First-principles data

Formula & Theory & Remark & Segregation energy from its most stable site in bulk Cu (negative if bound) [eV] \\
\hline
Cl diffusion along the Σ3 (112)[1-10] symmetric tilt grain boundary in fcc Cu & r2SCAN meta-GGA & this method missed its lab check & -0.64 \\